{"formula": "trigonal In3GaAl2N6", "sg": "No. 156", "case": "+1.5% uniaxial strain along [1-100], other dimensions held", "xc": "PET-MAD-S 1.6+D3(BJ) (machine-learned potential)", "total energy per atom referenced to zero strain [meV atom⁻¹]": 2.442, "axial stress under uniaxial loading (tensile positive) [GPa]": 4.014}
{"formula": "tetragonal CaCoO2", "sg": "No. 123", "case": "-1% uniaxial strain along [100]", "xc": "rigid-ion Morse (force field)", "total energy per atom referenced to zero strain [meV atom⁻¹]": 0.737, "axial stress under uniaxial loading (tensile positive) [GPa]": -1.964}
{"formula": "rhombohedral ordered Hf0.6Ti0.4N", "sg": "No. 166", "case": "-1.6% biaxial strain in the (0001) plane", "xc": "MACE-MPA-0 (machine-learned potential)", "total energy per atom referenced to zero strain [meV atom⁻¹]": 8.207, "average of the two in-plane principal stresses (tension taken as positive) [GPa]": -7.651}
{"formula": "Cu2InAlO4", "sg": "C2/m", "case": "-1% uniaxial strain along [100]", "xc": "SevenNet-0+D3(BJ) (machine-learned potential)", "total energy per atom referenced to zero strain [meV atom⁻¹]": 0.992, "axial stress under uniaxial loading (tensile positive) [GPa]": -2.635}
{"formula": "monoclinic ordered PdTe0.5Se1.5", "sg": "No. 4", "case": "+2.4% biaxial strain in the (010) plane, other dimensions held", "xc": "MACE-MPA-0 (machine-learned potential)", "total energy per atom referenced to zero strain [meV atom⁻¹]": 9.326, "average of the two in-plane principal stresses (tension taken as positive) [GPa]": 2.664}
{"formula": "cubic MoSi", "sg": "No. 198", "case": "+2.4% biaxial strain in the (110) plane", "xc": "SevenNet-0 (machine-learned potential)", "total energy per atom referenced to zero strain [meV atom⁻¹]": 9.413, "average of the two in-plane principal stresses (tension taken as positive) [GPa]": 4.237}
{"formula": "tetragonal Hf2Si2PI", "sg": "No. 99", "case": "+2% uniaxial strain along [001], other dimensions held", "xc": "SevenNet-0 (machine-learned potential)", "remark": "doubtful: it relaxed to a cell whose proportions differ from the given one's by over 8%", "total energy per atom referenced to zero strain [meV atom⁻¹]": 0.645, "axial stress under uniaxial loading (tensile positive) [GPa]": 0.452}
{"formula": "Pb2CGe", "sg": "Cm", "case": "-2% biaxial strain in the (100) plane", "xc": "PET-MAD-S 1.6 (machine-learned potential)", "total energy per atom referenced to zero strain [meV atom⁻¹]": 4.992, "average of the two in-plane principal stresses (tension taken as positive) [GPa]": -1.647}
{"formula": "orthorhombic In2GaAlAs2P2", "sg": "No. 25", "case": "+3% shear strain between [100] and [010]", "xc": "PET-OMat-S (machine-learned potential)", "total energy per atom referenced to zero strain [meV atom⁻¹]": 1.634, "shear stress [GPa]": 0.685}
{"formula": "BiVO4", "sg": "P4/nbm", "case": "+0.8% uniaxial strain along [100]", "xc": "MACE-MPA-0 (machine-learned potential)", "total energy per atom referenced to zero strain [meV atom⁻¹]": 0.225, "axial stress under uniaxial loading (tensile positive) [GPa]": 0.690}
{"formula": "monoclinic Fe3CoNi8", "sg": "No. 10", "case": "+3% biaxial strain in the (010) plane", "xc": "MEAM (force field)", "total energy per atom referenced to zero strain [meV atom⁻¹]": 16.42, "average of the two in-plane principal stresses (tension taken as positive) [GPa]": 7.452}
{"formula": "cubic KNbO3 (potassium niobate)", "sg": "No. 221", "case": "+0.75% shear strain between [001] and [110]", "xc": "PET-OMat-S+D3(BJ) (machine-learned potential)", "total energy per atom referenced to zero strain [meV atom⁻¹]": 0.210, "shear stress [GPa]": 0.676}
{"formula": "rhombohedral silver bismuth selenide", "sg": "No. 166", "case": "+1.2% biaxial strain in the (11-20) plane", "xc": "GGA-PBEsol", "total energy per atom referenced to zero strain [meV atom⁻¹]": 1.997, "average of the two in-plane principal stresses (tension taken as positive) [GPa]": 1.076}
{"formula": "2H-copper aluminum oxide", "sg": "No. 194", "case": "+1.2% biaxial strain in the (0001) plane", "xc": "r²SCAN", "total energy per atom referenced to zero strain [meV atom⁻¹]": 3.213, "average of the two in-plane principal stresses (tension taken as positive) [GPa]": 4.237}
{"formula": "stannite copper cadmium tin selenide", "case": "+3% uniaxial strain along [110], other dimensions held", "xc": "GGA-PBEsol", "total energy per atom referenced to zero strain [meV atom⁻¹]": 6.206, "axial stress under uniaxial loading (tensile positive) [GPa]": 2.841}
{"formula": "alpha-silver antimony sulfide", "sg": "No. 15", "case": "-1.5% uniaxial strain along [001]", "xc": "GGA-PBE", "total energy per atom referenced to zero strain [meV atom⁻¹]": 0.584, "axial stress under uniaxial loading (tensile positive) [GPa]": -0.500}
{"formula": "hcp nickel", "case": "+0.8% uniaxial strain along [1-100]", "xc": "MEAM (force field)", "total energy per atom referenced to zero strain [meV atom⁻¹]": 0.573, "axial stress under uniaxial loading (tensile positive) [GPa]": 2.088}
{"formula": "trigonal Na6S5O", "sg": "No. 143", "case": "+1% uniaxial strain along [1-100]", "xc": "WC", "total energy per atom referenced to zero strain [meV atom⁻¹]": 0.204, "axial stress under uniaxial loading (tensile positive) [GPa]": 0.378}
{"formula": "Ta2Ru2IrCo3", "sg": "C2/m", "case": "-1.5% biaxial strain in the (001) plane", "xc": "PET-MAD-S 1.6 (machine-learned potential)", "total energy per atom referenced to zero strain [meV atom⁻¹]": 10.99, "average of the two in-plane principal stresses (tension taken as positive) [GPa]": -9.039}
{"formula": "Hf2Zr2C3N", "sg": "R-3m", "case": "+2.4% biaxial strain in the (0001) plane", "xc": "PET-OMat-S (machine-learned potential)", "total energy per atom referenced to zero strain [meV atom⁻¹]": 21.07, "average of the two in-plane principal stresses (tension taken as positive) [GPa]": 10.92}
{"formula": "rhombohedral ordered InP0.5Sb0.5", "sg": "No. 160", "case": "+1.5% shear strain between [1-100] and [11-20]", "xc": "PET-MAD-S 1.6+D3(BJ) (machine-learned potential)", "total energy per atom referenced to zero strain [meV atom⁻¹]": 0.559, "shear stress [GPa]": 0.394}
{"formula": "rhombohedral MnZnO3", "sg": "No. 155", "case": "+3% biaxial strain in the (0001) plane", "xc": "PET-OMat-S (machine-learned potential)", "total energy per atom referenced to zero strain [meV atom⁻¹]": 17.62, "average of the two in-plane principal stresses (tension taken as positive) [GPa]": 8.966}
{"formula": "γ-cobalt orthosilicate", "case": "-0.5% biaxial strain in the (001) plane", "xc": "PET-OMat-S (machine-learned potential)", "total energy per atom referenced to zero strain [meV atom⁻¹]": 0.431, "average of the two in-plane principal stresses (tension taken as positive) [GPa]": -1.482}
{"formula": "trigonal CoAg2Al5", "sg": "No. 164", "case": "-0.8% uniaxial strain along [0001]", "xc": "EAM (force field)", "remark": "doubtful: it relaxed to a cell whose proportions differ from the given one's by over 8%", "total energy per atom referenced to zero strain [meV atom⁻¹]": 0.280, "axial stress under uniaxial loading (tensile positive) [GPa]": -0.688}